Calculated properties

the reaction Ru(CH2CHCHCH2)(PhEt)* → Ru(cyclo[C(CHCH3)CHCHCHCHCH])(CH2CHCHCH2)* + H* on Ru(0001) precovered with 1.3 PhEt per nm², 1.59 nm² cell, PhEt: ethylbenzene
functional: harmonic transition-state theory on r²SCAN+rVV10//rev-vdW-DF2
remark: the same calculation in rev-vdW-DF2 missed its lab check on clean surfaces' barriers; an adsorbate's ring lies on the surface, and has nearly left its metal; may be too fast, as any rise to the separated fragments isn't counted
log10 of the forward rate constant in s⁻¹ (200 °C): 9.0
log10 of the forward rate constant in s⁻¹ (300 °C): 9.6
log10 of the forward rate constant in s⁻¹ (400 °C): 10.1

the reaction Ni(CH2CHCH2)(Cp)* → Ni(cyclo[CCHCHCHCH])(CH2CHCH2)* + H* on Ni/Si-terminated NiSi(111) precovered with 2.6 N(CH3)2 per nm², 1.16 nm² cell
functional: harmonic transition-state theory on rev-vdW-DF2
remark: this method missed its lab check on clean surfaces' barriers; the layer rearranges into a higher form than its reference, and a lower one may exist; the barrier may be too high, as the path starts above the reactants' lowest state; may be too fast, as any rise to the separated fragments isn't counted
log10 of the forward rate constant in s⁻¹ (200 °C): 2.0
log10 of the forward rate constant in s⁻¹ (300 °C): 3.8
log10 of the forward rate constant in s⁻¹ (400 °C): 5.1

the reaction Rh(C2H4)2(Cp)* → Rh(C2H4)2* + (Cp)* on Rh(111) precovered with 10.2 O per nm², 1.57 nm² cell
functional: harmonic transition-state theory on rev-vdW-DF2
remark: this method missed its lab check on clean surfaces' barriers; includes a transfer of charge that depends on the cell, and is probably overstated; the barrier may be too high, as the path starts above the reactants' lowest state; DFT didn't follow the whole path; may be too fast, as any rise to the separated fragments isn't counted
log10 of the forward rate constant in s⁻¹ (200 °C): -2.3
log10 of the forward rate constant in s⁻¹ (300 °C): 0.3
log10 of the forward rate constant in s⁻¹ (400 °C): 2.2

reaction ScBr3* + Si* → ScBr2* + SiBr* on Sc/Si-terminated ScSi(010) (axes c < a < b)
functional: harmonic transition-state theory on RPBE//rev-vdW-DF2
log10 of the forward rate constant in s⁻¹ (200 °C, per site at unit coverages): -6.8
log10 of the forward rate constant in s⁻¹ (300 °C, per site at unit coverages): -3.3
log10 of the forward rate constant in s⁻¹ (400 °C, per site at unit coverages): -0.9

(CH3)3CNH2* → (CH3)3CNH* + H* reaction on toluene-precovered (1.1 toluene/nm²) Mo(110), periodic surface cell of 1.75 square nanometres
functional: harmonic transition-state theory on optB88-vdW//rev-vdW-DF2
remark: the same calculation in rev-vdW-DF2 missed its lab check on clean surfaces' barriers; may be too fast, as any rise to the separated fragments isn't counted
log10 of the forward rate constant in s⁻¹ (200 °C): 6.9
log10 of the forward rate constant in s⁻¹ (300 °C): 7.9
log10 of the forward rate constant in s⁻¹ (400 °C): 8.6

HfSi(210) surface reaction SiCl3* → SiCl2* + Cl* (Si-terminated slab, cell edges b < c < a)
functional: harmonic transition-state theory on RPBE//rev-vdW-DF2
log10 of the forward rate constant in s⁻¹ (200 °C): 12.1
log10 of the forward rate constant in s⁻¹ (300 °C): 12.3
log10 of the forward rate constant in s⁻¹ (400 °C): 12.3
log10 of the backward rate constant in s⁻¹ (300 °C, per site at unit coverages): 9.4

reaction Ir(EtCp)(chd)* + O* → Ir(EtCp)* + cyclo[CH(O)CHCH2CH2CHCH]* on Ir(100), chd: 1,3-cyclohexadiene
functional: harmonic transition-state theory on rev-vdW-DF2
remark: this method missed its lab check on barriers; an adsorbed state has a lower form, perhaps behind a barrier; the path may rise further; only an estimate, as no saddle converged
log10 of the forward rate constant in s⁻¹ (200 °C, per site at unit coverages): -2.7
log10 of the forward rate constant in s⁻¹ (300 °C, per site at unit coverages): -0.1
log10 of the forward rate constant in s⁻¹ (400 °C, per site at unit coverages): 1.7

reaction Ru(C6H6)(chd)* → Ru(C6H6)* + chd* on Al-terminated RuAl(100) precovered with 1.9 CH3CH(CH2)CH3 per nm², 1.61 nm² cell, chd: 1,3-cyclohexadiene
functional: harmonic transition-state theory on optB88-vdW//rev-vdW-DF2
remark: the same calculation in rev-vdW-DF2 missed its lab check on clean surfaces' barriers; no saddle, and the path may rise further; may be too fast, as any rise to the separated fragments isn't counted
log10 of the forward rate constant in s⁻¹ (200 °C): -16.7
log10 of the forward rate constant in s⁻¹ (300 °C): -11.6
log10 of the forward rate constant in s⁻¹ (400 °C): -8.0
log10 of the reaction probability per collision from the gas (300 °C, if the layer doesn't block it): -21.2

reaction Ni(CH3CH(CH2)CH3)Cl* + H* → NiCl* + CH3CH(CH3)CH3* on Al-terminated NiAl(100)
functional: harmonic transition-state theory on RPBE//rev-vdW-DF2
log10 of the forward rate constant in s⁻¹ (200 °C, per site at unit coverages): 5.0
log10 of the forward rate constant in s⁻¹ (300 °C, per site at unit coverages): 6.5
log10 of the forward rate constant in s⁻¹ (400 °C, per site at unit coverages): 7.6
log10 of the backward rate constant in s⁻¹ (300 °C, per site at unit coverages): 5.5

CH2C* → CHC* + H* step on Al-terminated D0₂₃-ZrAl3(110)
functional: harmonic transition-state theory on optB88-vdW//rev-vdW-DF2
remark: the same calculation in rev-vdW-DF2 missed its lab check on barriers
log10 of the forward rate constant in s⁻¹ (200 °C): 1.8
log10 of the forward rate constant in s⁻¹ (300 °C): 3.8
log10 of the forward rate constant in s⁻¹ (400 °C): 5.3
log10 of the backward rate constant in s⁻¹ (300 °C, per site at unit coverages): 7.6

the reaction Al(CH3)2* + CuCl* → Al(CH3)2Cl* + Cu* on Al/Cu-terminated θ-CuAl2(101)
functional: harmonic transition-state theory on optB88-vdW//rev-vdW-DF2
remark: the same calculation in rev-vdW-DF2 missed its lab check on barriers; the saddle is only one stage's, and another may be higher; DFT didn't follow the whole path
log10 of the forward rate constant in s⁻¹ (200 °C, per site at unit coverages): 12.2
log10 of the forward rate constant in s⁻¹ (300 °C, per site at unit coverages): 12.0
log10 of the forward rate constant in s⁻¹ (400 °C, per site at unit coverages): 11.9
log10 of the backward rate constant in s⁻¹ (300 °C, per site at unit coverages): 10.4

the reaction SiHI2* → SiHI* + I* on Si/Ti-terminated C54-TiSi2(131) (axes a < b < c)
functional: harmonic transition-state theory on optB88-vdW//rev-vdW-DF2
remark: the same calculation in rev-vdW-DF2 missed its lab check on barriers
log10 of the forward rate constant in s⁻¹ (200 °C): 12.4
log10 of the forward rate constant in s⁻¹ (300 °C): 12.4
log10 of the forward rate constant in s⁻¹ (400 °C): 12.5
log10 of the backward rate constant in s⁻¹ (300 °C, per site at unit coverages): 6.1

reaction SiH4* → SiH3* + H* on Si-terminated IrSi(011) (axes b < a < c) precovered with 4.4 PF3 per nm², periodic surface cell of 1.57 square nanometres
functional: harmonic transition-state theory on RPBE//rev-vdW-DF2
remark: the saddle is mainly another motion than the bond's breaking; the reactant is unbound in this method, so this means little
log10 of the forward rate constant in s⁻¹ (200 °C): 5.1
log10 of the forward rate constant in s⁻¹ (300 °C): 6.2
log10 of the forward rate constant in s⁻¹ (400 °C): 6.9

the reaction MoOCl4* → MoCl4* + O* on Si-terminated tetragonal MoSi2(112) precovered with 3.2 N(CH3)2 per nm², 1.24 nm² cell
functional: harmonic transition-state theory on r²SCAN+rVV10//rev-vdW-DF2
remark: the same calculation in rev-vdW-DF2 missed its lab check on clean surfaces' barriers; only an estimate, as no saddle converged; may be too fast, as any rise to the separated fragments isn't counted
log10 of the forward rate constant in s⁻¹ (200 °C): 8.9
log10 of the forward rate constant in s⁻¹ (300 °C): 9.5
log10 of the forward rate constant in s⁻¹ (400 °C): 9.9
log10 of the reaction probability per collision from the gas (300 °C, if the layer doesn't block it): 0.0

SiHCl(ad) → SiCl(ad) + H(ad) on Co/Si-terminated CoSi(100) precovered with 13.7 × 10¹⁴ Si atoms/cm², periodic surface cell of 1.17 square nanometres
functional: harmonic transition-state theory on optB88-vdW//rev-vdW-DF2
remark: the same calculation in rev-vdW-DF2 missed its lab check on clean surfaces' barriers; the surface itself rearranges
log10 of the forward rate constant in s⁻¹ (200 °C): 7.9
log10 of the forward rate constant in s⁻¹ (300 °C): 8.8
log10 of the forward rate constant in s⁻¹ (400 °C): 9.5
log10 of the backward rate constant in s⁻¹ (300 °C, per site at unit coverages): 4.4

the reaction HfI* → Hf* + I* on Hf/N-terminated HfN(100)
functional: harmonic transition-state theory on RPBE//rev-vdW-DF2
log10 of the forward rate constant in s⁻¹ (200 °C): 7.2
log10 of the forward rate constant in s⁻¹ (300 °C): 8.1
log10 of the forward rate constant in s⁻¹ (400 °C): 8.7
log10 of the backward rate constant in s⁻¹ (300 °C, per site at unit coverages): 11.7

the reaction cyclo[C(CH2)CHCHCHCH]* → cyclo[C(CH2)CCHCHCH]* + H* on Si-terminated ZrSi2(021) (axes c < a < b)
functional: harmonic transition-state theory on optB88-vdW//rev-vdW-DF2
remark: the same calculation in rev-vdW-DF2 missed its lab check on barriers
log10 of the forward rate constant in s⁻¹ (200 °C): 5.7
log10 of the forward rate constant in s⁻¹ (300 °C): 7.0
log10 of the forward rate constant in s⁻¹ (400 °C): 7.9
log10 of the backward rate constant in s⁻¹ (300 °C, per site at unit coverages): 3.3
log10 of the reaction probability per collision from the gas (300 °C): 0.0

the reaction SiH2I2* → SiHI2* + H* on Si-terminated PtSi(011) (axes b < a < c) precovered with 3.8 CH3 per nm², 1.58 nm² cell
functional: harmonic transition-state theory on rev-vdW-DF2
remark: this method missed its lab check on clean surfaces' barriers
log10 of the forward rate constant in s⁻¹ (200 °C): 10.3
log10 of the forward rate constant in s⁻¹ (300 °C): 10.6
log10 of the forward rate constant in s⁻¹ (400 °C): 10.8
log10 of the backward rate constant in s⁻¹ (300 °C, per site at unit coverages): -1.0

the reaction RuF* → Ru* + F* on Ru/Si-terminated CsCl-type RuSi(110) precovered with 14.4 Ru per nm², 0.97 nm² cell
functional: harmonic transition-state theory on r²SCAN+rVV10//rev-vdW-DF2
remark: the same calculation in rev-vdW-DF2 missed its lab check on clean surfaces' barriers; the surface itself rearranges; the program warned about an electronic state
log10 of the forward rate constant in s⁻¹ (200 °C): 4.7
log10 of the forward rate constant in s⁻¹ (300 °C): 6.1
log10 of the forward rate constant in s⁻¹ (400 °C): 7.0
log10 of the backward rate constant in s⁻¹ (300 °C, per site at unit coverages): 4.4

the reaction CH3CH2CH3* → CH3CH2CH2* + H* on Al/Cu-terminated η2-CuAl(001) (axes b < c < a)
functional: harmonic transition-state theory on rev-vdW-DF2
remark: this method missed its lab check on barriers
log10 of the forward rate constant in s⁻¹ (200 °C): -1.2
log10 of the forward rate constant in s⁻¹ (300 °C): 1.0
log10 of the forward rate constant in s⁻¹ (400 °C): 2.6
log10 of the backward rate constant in s⁻¹ (300 °C, per site at unit coverages): 0.6
log10 of the reaction probability per collision from the gas (300 °C): -11.5

reaction Mo(cyclo[CCHCHCHCH])(Cp)* → Mo(Cp)* + cyclo[CCHCHCHCH]* on Si-terminated Mo5Si3(110)
functional: harmonic transition-state theory on RPBE//rev-vdW-DF2
log10 of the forward rate constant in s⁻¹ (200 °C): 1.6
log10 of the forward rate constant in s⁻¹ (300 °C): 3.6
log10 of the forward rate constant in s⁻¹ (400 °C): 5.0
log10 of the backward rate constant in s⁻¹ (300 °C, per site at unit coverages): 2.2

WF6(a) + SiH3(a) → WF5(a) + SiH3F(a) on a W(110) surface
functional: harmonic transition-state theory on rev-vdW-DF2
remark: this method missed its lab check on barriers; an adsorbed state has a lower form, perhaps behind a barrier; DFT didn't follow the whole path
log10 of the forward rate constant in s⁻¹ (200 °C, per site at unit coverages): 12.6
log10 of the forward rate constant in s⁻¹ (300 °C, per site at unit coverages): 12.6
log10 of the forward rate constant in s⁻¹ (400 °C, per site at unit coverages): 12.6

Si3H8* dissociation to SiH3SiHSiH3* + H* on the Si-terminated (011) surface of MnP-type RhSi, axes ordered b < a < c, with a precoverage of 12.6 Si per nm², periodic surface cell of 1.58 square nanometres
functional: harmonic transition-state theory on r²SCAN+rVV10//rev-vdW-DF2
remark: the same calculation in rev-vdW-DF2 missed its lab check on clean surfaces' barriers; the search may have missed a lower arrangement of the layer
log10 of the forward rate constant in s⁻¹ (200 °C): 10.5
log10 of the forward rate constant in s⁻¹ (300 °C): 10.7
log10 of the forward rate constant in s⁻¹ (400 °C): 10.9
log10 of the backward rate constant in s⁻¹ (300 °C, per site at unit coverages): 2.2
log10 of the reaction probability per collision from the gas (300 °C): -1.2

the reaction Ni(CO)4* → Ni(CO)3* + CO* on Si-terminated NiSi2(111) precovered with 15.6 Si per nm², 1.15 nm² cell
functional: harmonic transition-state theory on rev-vdW-DF2
remark: this method missed its lab check on clean surfaces' barriers
log10 of the forward rate constant in s⁻¹ (200 °C): 5.1
log10 of the forward rate constant in s⁻¹ (300 °C): 6.2
log10 of the forward rate constant in s⁻¹ (400 °C): 7.0
log10 of the backward rate constant in s⁻¹ (300 °C, per site at unit coverages): 5.2
log10 of the reaction probability per collision from the gas (300 °C): -7.5